cubic SrZrO3(100)/tetragonal BaMoO4(001) heterojunction / r²SCAN+rVV10 with HSE06 band edges / valence-band edge of SrZrO3 above that of BaMoO4 1.84 eV / conduction-band edge of SrZrO3 above that of BaMoO4 1.16 eV
tetragonal PbTiO3(210)/orthorhombic LaScO3(111) heterojunction / r²SCAN+rVV10 with HSE06 band edges / valence-band edge of PbTiO3 above that of LaScO3 0.581 eV / conduction-band edge of PbTiO3 above that of LaScO3 -2.40 eV
P4/nmm NdOBr(001) on Pnma Sb2S3(100) / r²SCAN+rVV10 with HSE06 band edges (remark: 4f levels left out) / valence-band edge of NdOBr above that of Sb2S3 -1.95 eV / conduction-band edge of NdOBr above that of Sb2S3 1.76 eV
orthorhombic LaCrO3(100)/cubic InSb(110) heterojunction / r²SCAN+rVV10 with HSE06 band edges / valence-band edge of LaCrO3 above that of InSb -2.35 eV / conduction-band edge of LaCrO3 above that of InSb 1.97 eV
P212121 Ag2SiO3(010) on R-3c Al2O3(01-12) / r²SCAN+rVV10 with HSE06 band edges / valence-band edge of Ag2SiO3 above that of Al2O3 1.88 eV / conduction-band edge of Ag2SiO3 above that of Al2O3 -4.30 eV
trigonal SiO2(01-11)/cubic RuSi(110) heterojunction / r²SCAN+rVV10 with HSE06 band edges / valence-band edge of SiO2 above that of RuSi -4.03 eV / conduction-band edge of SiO2 above that of RuSi 3.14 eV
cubic Ar(100)/cubic BaTe(100) heterojunction / r²SCAN+rVV10 with HSE06 band edges / valence-band edge of Ar above that of BaTe -6.47 eV / conduction-band edge of Ar above that of BaTe 1.89 eV
I41/a BaWO4(112) on R-3m Bi2Se3(0001) / r²SCAN+rVV10 with HSE06 band edges / valence-band edge of BaWO4 above that of Bi2Se3 -2.64 eV / conduction-band edge of BaWO4 above that of Bi2Se3 3.35 eV
rhombohedral RbLuS2(10-14)/rhombohedral TlBiS2(10-14) heterojunction / r²SCAN+rVV10 with HSE06 band edges / valence-band edge of RbLuS2 above that of TlBiS2 -1.24 eV / conduction-band edge of RbLuS2 above that of TlBiS2 1.60 eV
1:2 ordered perovskite Ba3MgNb2O9(0001)/hexagonal ZnO(11-20) heterojunction / r²SCAN+rVV10 with HSE06 band edges / valence-band edge of Ba3MgNb2O9 above that of ZnO -0.228 eV / conduction-band edge of Ba3MgNb2O9 above that of ZnO 1.51 eV
zinc-blende BeTe(100)/zinc-blende ZnTe(110) heterojunction / r²SCAN+rVV10 with HSE06 band edges / valence-band edge of BeTe above that of ZnTe 0.531 eV / conduction-band edge of BeTe above that of ZnTe 0.881 eV
tetragonal BaZrN2(001)/cubic Ge(110) heterojunction, coincidence cell 2 / r²SCAN+rVV10 with HSE06 band edges / valence-band edge of BaZrN2 above that of Ge -0.509 eV / conduction-band edge of BaZrN2 above that of Ge 0.803 eV
orthorhombic SrSi6N8(100)/orthorhombic Ba2ZnAs2(010) heterojunction / r²SCAN+rVV10 with HSE06 band edges / valence-band edge of SrSi6N8 above that of Ba2ZnAs2 -2.13 eV / conduction-band edge of SrSi6N8 above that of Ba2ZnAs2 1.20 eV
hexagonal Na3P(10-11)/cubic RuSi(100) heterojunction / r²SCAN+rVV10 with HSE06 band edges / valence-band edge of Na3P above that of RuSi -1.01 eV / conduction-band edge of Na3P above that of RuSi -0.551 eV
monoclinic Ga2O3(100)/tetragonal AgIn5Se8(001) heterojunction / r²SCAN+rVV10 with HSE06 band edges / valence-band edge of Ga2O3 above that of AgIn5Se8 -2.27 eV / conduction-band edge of Ga2O3 above that of AgIn5Se8 0.720 eV
tetragonal SrO2(001)/orthorhombic Si2N2O(110) heterojunction / r²SCAN+rVV10 with HSE06 band edges / valence-band edge of SrO2 above that of Si2N2O -0.630 eV / conduction-band edge of SrO2 above that of Si2N2O -2.58 eV